Formula; Space group; System; Method; Result
PbCdMg10(10-10); P-62m, hexagonal; film thickness 9.5 Å; DFT-PBEsol; vacuum work function 3.59 eV
ZnMg3Se4; Pm-3m, cubic; -; DFT-PBE; "density 4.591 g/cm³; mean nearest-neighbour distance 2.738 Å; unit-cell edge length a 5.477 Å; average distance from Mg to its 6 nearest neighbors 2.738 Å; average distance from Zn to its 6 nearest neighbors 2.738 Å"